DFT results

Q: What does OFR2 give for neutral antisite platinum on the magnesium sublattice in MgPt2In (I4/mmm) (32-atom cell)?
A: The N(E) within ~0.4 eV of EF is 0.289 states/eV per atom.

Task: estimate the SG4 result for a niobium-on-scandium substitution in Sc2PdCu2 (P4/mbm) (1 in 12).
Answer: N(E) within ~0.4 eV of EF 0.794 states/eV per atom

Q: What does HSE06 give for Ta substituting for Ir in IrAl3 (P63/mmc) (12.5% Ta)?
A: The N(E) within ~0.4 eV of EF is 0.127 states/eV per atom.

Task: estimate the LDA result for a nickel-on-zinc substitution in CaZnSi (P6_3/mmc) (1 in 8).
Answer: N(E) within ~0.4 eV of EF 0.367 states/eV per atom

Task: estimate the r2SCAN result for a neutral nitrogen vacancy in Hf3ZrCN3 (Pm-3m) (32-atom cell).
Answer: N(E) within ~0.4 eV of EF 0.288 states/eV per atom

Q: What does HSEsol give for Mo substituting for W in WNi4 (I4/m) (25% Mo)?
A: The N(E) within ~0.4 eV of EF is 0.549 states/eV per atom.

Task: estimate the PBEsol result for the (100) surface of Hf2Ni2Sn (P42/mnm) (7.0 Å film).
Answer: N(E) within ~0.4 eV of EF 0.727 states/eV per atom

Q: What does r2SCAN give for a neutral Ga vacancy (site 1 of 5) in La2AuGa7 (P-4m2) (30-atom cell)?
A: The N(E) within ~0.4 eV of EF is 0.319 states/eV per atom.

Q: What does HSE06 give for a neutral Al-on-Ir antisite in IrAl2O6 (P42/mnm) (36-atom cell)?
A: The N(E) within ~0.4 eV of EF is 0.183 states/eV per atom.

Task: estimate the HSE06 result for a tungsten-on-niobium substitution in niobium digermanide (P3_212) (1 in 9).
Answer: N(E) within ~0.4 eV of EF 0.285 states/eV per atom

Q: What does r2SCAN+SOC give for a gallium-on-tin substitution in Au4In2SnSb (I4/mmm) (1 in 4) (remark: doubtful)?
A: The N(E) within ~0.4 eV of EF is 0.361 states/eV per atom.

Task: estimate the r2SCAN result for a neutral Nb-on-Al antisite (site 3 of 6) in Ta2NbNi3Al6 (Cm) (36-atom cell).
Answer: N(E) within ~0.4 eV of EF 0.613 states/eV per atom

Q: What does AM05 give for a palladium-on-copper substitution in Co4NiCu (P-6) (1 in 6)?
A: The N(E) within ~0.4 eV of EF is 1.047 states/eV per atom, the electron spin polarization in an energy window around EF is -67.48 % and the largest on-site spin moment is 1.658 Bohr magnetons.

Q: What does HSEsol give for a lithium-on-gallium substitution in IrPdCuGa (F-43m) (1 in 8)?
A: The N(E) within ~0.4 eV of EF is 0.337 states/eV per atom.

Q: What does PBEsol give for neutral antisite palladium on the phosphorus sublattice in BaPdP (P2_13) (24-atom cell)?
A: The N(E) within ~0.4 eV of EF is 0.418 states/eV per atom.

Q: What does r2SCAN give for a neutral Ir vacancy (site 1 of 2) in MoIr6Rh (P-6m2) (24-atom cell)?
A: The N(E) within ~0.4 eV of EF is 0.929 states/eV per atom.

Task: estimate the PBEsol result for Sc2Rh4ZnSn (R-3m).
Answer: N(E) within ~0.4 eV of EF 0.316 states/eV per atom

Task: estimate the PBEsol result for a neutral platinum vacancy in Pt2Pd8Sn (P-1) (33-atom cell).
Answer: N(E) within ~0.4 eV of EF 1.166 states/eV per atom

Q: What does r2SCAN give for TiCoNiZn (I-4m2)?
A: The N(E) within ~0.4 eV of EF is 0.568 states/eV per atom.

Task: estimate the r2SCAN result for Pb substituting for Al in PdAl2 (Fm-3m) (12.5% Pb) (remark: doubtful).
Answer: N(E) within ~0.4 eV of EF 0.371 states/eV per atom

Q: What does r2SCAN give for neutral antisite sulfur on the copper sublattice (3-fold site) in NaCu4S4 (P-3m1) (36-atom cell)?
A: The N(E) within ~0.4 eV of EF is 0.227 states/eV per atom.

Task: estimate the r2SCAN result for Sr9YAg4Zn2 (Cm) (far pair).
Answer: N(E) within ~0.4 eV of EF 0.819 states/eV per atom and defect–defect interaction energy (negative if attractive) -0.049 eV

Task: estimate the HLE17 result for neutral carbon at an interstitial site in HfWMo2Si8 (Cmmm) (24-atom cell).
Answer: N(E) within ~0.4 eV of EF 0.289 states/eV per atom

Task: estimate the r2SCAN+rVV10 result for a zinc-on-indium substitution in La6In2CO (Fm-3m) (1 in 8).
Answer: N(E) within ~0.4 eV of EF 0.555 states/eV per atom